Crystal & Symmetry & Functional & Result \\
\hline
AlCr$_{3}$Ta$_{2}$ & R-3m, rhombohedral & r²SCAN & mean Bader basin volume V$_{Bader}$ of Ta 16.3 Å³; mean Bader basin volume V$_{Bader}$ of Cr 14.5 Å³; mean Bader basin volume V$_{Bader}$ of Al 7.8 Å³ \\
K2UHfN4 & P2/m & r²SCAN & mean Bader basin volume V$_{Bader}$ of K 18.5 Å³; mean Bader basin volume V$_{Bader}$ of U 15.4 Å³; mean Bader basin volume V$_{Bader}$ of Hf 11.4 Å³; mean Bader basin volume V$_{Bader}$ of N 15.7 Å³ \\
Pt$_{4}$Sr$_{3}$Si$_{2}$ & C2/m, monoclinic & r²SCAN & mean Bader basin volume V$_{Bader}$ of Sr 18.9 Å³; mean Bader basin volume V$_{Bader}$ of Pt 29.7 Å³; mean Bader basin volume V$_{Bader}$ of Si 14.2 Å³ \\
Pt$_{8}$Si$_{2}$B & C2/m, monoclinic & r²SCAN & mean Bader basin volume V$_{Bader}$ of Pt 18.4 Å³; mean Bader basin volume V$_{Bader}$ of Si 6.6 Å³; mean Bader basin volume V$_{Bader}$ of B 6.4 Å³ \\
In$_{4}$Ca$_{5}$Ge & P4/mmm, tetragonal & r²SCAN & mean Bader basin volume V$_{Bader}$ of Ca 15.3 Å³; mean Bader basin volume V$_{Bader}$ of In 40.2 Å³; mean Bader basin volume V$_{Bader}$ of Ge 36.3 Å³ \\
Sc3MgNi4 & R-3m & r²SCAN & mean Bader basin volume V$_{Bader}$ of Sc 10.7 Å³; mean Bader basin volume V$_{Bader}$ of Mg 5.7 Å³; mean Bader basin volume V$_{Bader}$ of Ni 20.8 Å³ \\
CoSiF6·6H2O & P-1 & r2SCAN+U+rVV10 & mean Bader basin volume V$_{Bader}$ of Co 9.2 Å³; mean Bader basin volume V$_{Bader}$ of H 1.9 Å³; mean Bader basin volume V$_{Bader}$ of Si 2.3 Å³; mean Bader basin volume V$_{Bader}$ of O 17.3 Å³; mean Bader basin volume V$_{Bader}$ of F 14.4 Å³ \\
Al$_{5}$Ir$_{6}$V & Immm, orthorhombic & r²SCAN & mean Bader basin volume V$_{Bader}$ of V 8.9 Å³; mean Bader basin volume V$_{Bader}$ of Ir 22.1 Å³; mean Bader basin volume V$_{Bader}$ of Al 4.2 Å³ \\
Nd3FeGaS7 & P63 & r²SCAN & mean Bader basin volume V$_{Bader}$ of Nd 18.8 Å³; mean Bader basin volume V$_{Bader}$ of Fe 10.8 Å³; mean Bader basin volume V$_{Bader}$ of Ga 11.6 Å³; mean Bader basin volume V$_{Bader}$ of S 26.5 Å³ \\
Bi$_{2}$In$_{2}$Ba$_{2}$As & C2/m, monoclinic & r2SCAN+rVV10 & mean Bader basin volume V$_{Bader}$ of Ba 29.6 Å³; mean Bader basin volume V$_{Bader}$ of In 27.7 Å³; mean Bader basin volume V$_{Bader}$ of Bi 42.3 Å³; mean Bader basin volume V$_{Bader}$ of As 34.3 Å³ \\
PaAgCa$_{2}$S$_{5}$ & Cmc2$_{1}$, orthorhombic & r2SCAN+rVV10 & mean Bader basin volume V$_{Bader}$ of Ag 21.6 Å³; mean Bader basin volume V$_{Bader}$ of Ca 13.9 Å³; mean Bader basin volume V$_{Bader}$ of Pa 18.8 Å³; mean Bader basin volume V$_{Bader}$ of S 31.3 Å³ \\
Ga$_{2}$CuSrSi & Imm2, orthorhombic & r²SCAN & mean Bader basin volume V$_{Bader}$ of Sr 18.0 Å³; mean Bader basin volume V$_{Bader}$ of Cu 16.6 Å³; mean Bader basin volume V$_{Bader}$ of Ga 19.0 Å³; mean Bader basin volume V$_{Bader}$ of Si 21.7 Å³ \\
C$_{12}$H$_{9}$ClN$_{2}$O$_{4}$ & P-1, triclinic & r2SCAN+rVV10 & mean Bader basin volume V$_{Bader}$ of C 9.9 Å³; mean Bader basin volume V$_{Bader}$ of H 5.5 Å³; mean Bader basin volume V$_{Bader}$ of O 16.7 Å³; mean Bader basin volume V$_{Bader}$ of N 14.3 Å³; mean Bader basin volume V$_{Bader}$ of Cl 5.5 Å³ \\
AgNi2AuO4 & P-6m2 & r2SCAN+U & mean Bader basin volume V$_{Bader}$ of Ag 17.2 Å³; mean Bader basin volume V$_{Bader}$ of Ni 7.8 Å³; mean Bader basin volume V$_{Bader}$ of Au 17.8 Å³; mean Bader basin volume V$_{Bader}$ of O 10.4 Å³ \\
Ti$_{4}$CaS$_{8}$ & R-3m, rhombohedral & r²SCAN & mean Bader basin volume V$_{Bader}$ of Ca 13.7 Å³; mean Bader basin volume V$_{Bader}$ of Ti 9.0 Å³; mean Bader basin volume V$_{Bader}$ of S 28.0 Å³ \\
Nb$_{2}$LaO$_{6}$Cl & Pnma, orthorhombic & r²SCAN & mean Bader basin volume V$_{Bader}$ of La 19.0 Å³; mean Bader basin volume V$_{Bader}$ of Nb 9.2 Å³; mean Bader basin volume V$_{Bader}$ of O 14.0 Å³; mean Bader basin volume V$_{Bader}$ of Cl 28.8 Å³ \\
CoTi(PO4)2 & P1 & r2SCAN+U & mean Bader basin volume V$_{Bader}$ of Co 10.1 Å³; mean Bader basin volume V$_{Bader}$ of Ti 6.8 Å³; mean Bader basin volume V$_{Bader}$ of P 2.8 Å³; mean Bader basin volume V$_{Bader}$ of O 15.1 Å³ \\
Pd$_{6}$RuNb$_{2}$ & C2/m, monoclinic & r²SCAN & mean Bader basin volume V$_{Bader}$ of Nb 12.8 Å³; mean Bader basin volume V$_{Bader}$ of Ru 15.6 Å³; mean Bader basin volume V$_{Bader}$ of Pd 16.0 Å³ \\
IrMg$_{2}$Sr & Cmcm, orthorhombic & r²SCAN & mean Bader basin volume V$_{Bader}$ of Sr 21.7 Å³; mean Bader basin volume V$_{Bader}$ of Mg 12.2 Å³; mean Bader basin volume V$_{Bader}$ of Ir 50.7 Å³ \\
AuRhY$_{2}$ & P4/mmm, tetragonal & r²SCAN & mean Bader basin volume V$_{Bader}$ of Y 15.1 Å³; mean Bader basin volume V$_{Bader}$ of Rh 26.9 Å³; mean Bader basin volume V$_{Bader}$ of Au 29.0 Å³ \\
ZrHfAs & Pnma, orthorhombic & r²SCAN & mean Bader basin volume V$_{Bader}$ of Hf 18.0 Å³; mean Bader basin volume V$_{Bader}$ of Zr 17.1 Å³; mean Bader basin volume V$_{Bader}$ of As 23.6 Å³ \\
GaZn$_{2}$Ir$_{4}$Ti & P4/mmm, tetragonal & r²SCAN & mean Bader basin volume V$_{Bader}$ of Ti 8.3 Å³; mean Bader basin volume V$_{Bader}$ of Ir 18.3 Å³; mean Bader basin volume V$_{Bader}$ of Zn 9.6 Å³; mean Bader basin volume V$_{Bader}$ of Ga 9.8 Å³ \\
SnNpLi$_{2}$Br$_{8}$ & P-1, triclinic & r2SCAN+U & mean Bader basin volume V$_{Bader}$ of Li 4.0 Å³; mean Bader basin volume V$_{Bader}$ of Np 19.7 Å³; mean Bader basin volume V$_{Bader}$ of Sn 24.1 Å³; mean Bader basin volume V$_{Bader}$ of Br 42.0 Å³ \\
Ga$_{6}$La$_{2}$Ca & P6/mmm, hexagonal & r²SCAN & mean Bader basin volume V$_{Bader}$ of Ca 15.3 Å³; mean Bader basin volume V$_{Bader}$ of La 24.3 Å³; mean Bader basin volume V$_{Bader}$ of Ga 24.8 Å³ \\
PdSeBr$_{2}$ & P-1, triclinic & r2SCAN+rVV10 & mean Bader basin volume V$_{Bader}$ of Pd 17.8 Å³; mean Bader basin volume V$_{Bader}$ of Se 21.8 Å³; mean Bader basin volume V$_{Bader}$ of Br 31.0 Å³ \\
Hf$_{2}$ScMgN$_{4}$ & Imma, orthorhombic & r²SCAN & mean Bader basin volume V$_{Bader}$ of Mg 4.8 Å³; mean Bader basin volume V$_{Bader}$ of Sc 8.8 Å³; mean Bader basin volume V$_{Bader}$ of Hf 10.5 Å³; mean Bader basin volume V$_{Bader}$ of N 13.9 Å³ \\
Sc2ZrC2 & R-3m & r²SCAN & mean Bader basin volume V$_{Bader}$ of Sc 17.4 Å³; mean Bader basin volume V$_{Bader}$ of Zr 11.8 Å³; mean Bader basin volume V$_{Bader}$ of C 17.4 Å³ \\
Au$_{4}$Ag & I4/m, tetragonal & r²SCAN & mean Bader basin volume V$_{Bader}$ of Ag 15.2 Å³; mean Bader basin volume V$_{Bader}$ of Au 18.1 Å³ \\
PtPd$_{2}$Ti & P4/mmm, tetragonal & r²SCAN & mean Bader basin volume V$_{Bader}$ of Ti 9.3 Å³; mean Bader basin volume V$_{Bader}$ of Pd 15.7 Å³; mean Bader basin volume V$_{Bader}$ of Pt 18.6 Å³ \\
C$_{12}$H$_{16}$N$_{2}$O$_{5}$ & P-1, triclinic & r2SCAN+rVV10 & mean Bader basin volume V$_{Bader}$ of C 8.3 Å³; mean Bader basin volume V$_{Bader}$ of H 5.2 Å³; mean Bader basin volume V$_{Bader}$ of O 17.0 Å³; mean Bader basin volume V$_{Bader}$ of N 13.0 Å³ \\
Cs$_{2}$PdC$_{2}$O$_{6}$ & C2/m, monoclinic & r²SCAN & mean Bader basin volume V$_{Bader}$ of Cs 36.3 Å³; mean Bader basin volume V$_{Bader}$ of Pd 19.9 Å³; mean Bader basin volume V$_{Bader}$ of C 3.3 Å³; mean Bader basin volume V$_{Bader}$ of O 15.5 Å³ \\
Ir$_{2}$Mg$_{2}$Ge & C2/c, monoclinic & r²SCAN & mean Bader basin volume V$_{Bader}$ of Mg 6.3 Å³; mean Bader basin volume V$_{Bader}$ of Ir 29.3 Å³; mean Bader basin volume V$_{Bader}$ of Ge 16.9 Å³ \\